Simulation summary

BEEF-vdW gives Ba₃Zn₂Sn₂Pb₂ (Cm) a heat of formation of -0.5 eV/atom.
PET-OMat-S (machine-learned potential) predicts that Ta₅Rh₄Co (P4/mmm) has a heat of formation of -0.4 eV/atom.